Calculated properties

Hf5Sn3 in P63/mcm, neutral Sn interstitial, 32-atom cell, Hf-rich / r2SCAN+rVV10 (remark: doubtful) / defect formation energy 1.0 eV
Cd6STe5 in P3m1, neutral Cd vacancy (site 4 of 6), 36-atom cell, from the pure elements / SevenNet-l3i5 (machine-learned potential) / defect formation energy 1.5 eV
Mg₄RhCu₃ in P4/mmm, neutral Mg on the Cu site (Mg_Cu) (site 3 of 3), 32-atom host supercell, chemical potentials taken from the elemental phases / HSE06 hybrid DFT (remark: doubtful: it includes the strain energy of another functional's geometry) / defect formation energy 0.8 eV
BeHgGeSe4 in I-4, neutral Ge-on-Be antisite, 35-atom cell, from the pure elements / r2SCAN meta-GGA / defect formation energy 2.4 eV